Calculated properties

Within MS-B86bl, Hf3Cr2C2N3 in R3m, #160 is found to have a density of electronic states g(E) within roughly 0.2 eV on either side of the Fermi level of 0.230 states/eV per atom, an electron spin polarization in an energy window around EF of -10.11 % and a largest local spin magnetic moment μ_spin of 2.164 μ_B. Within DFT (r2SCAN), Zr2NiAs2 in P63/mmc is found to have a density of electronic states g(E) within roughly 0.2 eV on either side of the Fermi level of 0.192 states/eV per atom, an isotropic shear modulus μ (Hill approximation) of 74.06 GPa, a Young's modulus (Voigt–Reuss–Hill average) of 190.3 GPa, an elastic stiffness c11 of 261.7 GPa, an elastic stiffness c12 of 116.3 GPa and an elastic stiffness c13 of 106.4 GPa. Within r²SCAN+rVV10, KMn2H7 in Cmmm, #65 is found to have a density of electronic states g(E) within roughly 0.2 eV on either side of the Fermi level of 0.151 states/eV per atom, an electron spin polarization in an energy window around EF of -20.15 % and a largest local spin magnetic moment μ_spin of 3.160 μ_B. Within AM05, γ''-NbNi3 in I4/mmm (-1.5% biaxial strain in the (001) plane) is found to have a density of electronic states g(E) within roughly 0.2 eV on either side of the Fermi level of 0.411 states/eV per atom and a mean Fermi speed of 4.061 10⁵ m/s. Within r²SCAN+rVV10+SOC, Ta3W in Immm, #71 (sheared by +5.4% between the [100] and [010] axes) is found to have a density of electronic states g(E) within roughly 0.2 eV on either side of the Fermi level of 0.906 states/eV per atom and a mean Fermi speed of 4.775 10⁵ m/s. Nb2Co3Mo in R-3m, #166 was studied in DFT-PBEsol, where its density of electronic states g(E) within roughly 0.2 eV on either side of the Fermi level equals 1.161 states/eV per atom, its isotropic shear modulus μ (Hill approximation) equals 111.4 GPa, its Young's modulus (Voigt–Reuss–Hill average) equals 291.3 GPa, its elastic stiffness c11 equals 407.8 GPa, its elastic stiffness c12 equals 157.6 GPa and its elastic stiffness c13 equals 176.4 GPa. Hf2W2N3 in Imm2, #44 was studied in mBEEF, where its density of electronic states g(E) within roughly 0.2 eV on either side of the Fermi level equals 0.498 states/eV per atom. Ti2CoSi2 in P4/mbm, #127 was studied in TM, where its density of electronic states g(E) within roughly 0.2 eV on either side of the Fermi level equals 0.499 states/eV per atom.